DFT results

optB88-vdW//r2SCAN+rVV10 gives MoO2Cl2 adsorbed on a full inhibitor layer of pivalic acid (bound by tBuCOOH + OH* → C5H9O2* + H2O; 2.8 per nm²), less one molecule per cell, on a-SiO2 (4.1 OH/nm²) (1.45 nm² cell) (remark: not checked against measurements; one patch of a glass that a learned potential made; the slab has a lower form) a molecular adsorption energy (negative if bound) of -0.74 eV.